Calculated properties

Q: What does r²SCAN+rVV10 give for orthorhombic InGe₂As (100) (Pmn2₁)?
A: The surface energy σ is 0.92 J/m2.

Task: estimate the DFT-r2SCAN result for orthorhombic Rb₂As₃ (101) (Fddd).
Answer: surface energy σ 0.16 J/m2

Q: What does DFT-r2SCAN give for chalcopyrite BeSiAs₂ (102)?
A: The surface energy σ is 1.05 J/m2.

Q: What does DFT-r2SCAN give for hexagonal Na₃BaCa₃ (101̄2) (P6̄m2)?
A: The surface energy σ is 0.36 J/m2.

Task: estimate the DFT-r2SCAN result for cubic Ca₆HfO₈ (100) (Fm3̄m).
Answer: surface energy σ 0.84 J/m2

Q: What does DFT-r2SCAN give for tetragonal Sc₃Ru₄Sn (111) (P4/mmm)?
A: The surface energy σ is 2.01 J/m2.

Q: What does r²SCAN+U+rVV10 give for monoclinic WOF₆ (001) (Cm)?
A: The surface energy σ is 0.09 J/m2.

Q: What does DFT-r2SCAN give for orthorhombic Ge₃SiO₈ (010) (Immm)?
A: The surface energy σ is 1.16 J/m2.

Q: What does DFT-PBEsol give for rhombohedral Sc₇As₅Te₂ (011̄5) (R3̄m)?
A: The surface energy σ is 1.04 J/m2.

Task: estimate the DFT-r2SCAN result for hexagonal Re₂GeSi (0001) (P6̄m2).
Answer: surface energy σ 2.33 J/m2

Task: estimate the DFT-r2SCAN result for the (100) surface of NaAlSi6O(CN2)4N6 (P21).
Answer: surface energy σ 1.27 J/m2

Task: estimate the r²SCAN+rVV10 result for orthorhombic KIn₃Cl₆ (101) (Pmc2₁) (remark: perhaps lowered by a distortion).
Answer: surface energy σ 0.08 J/m2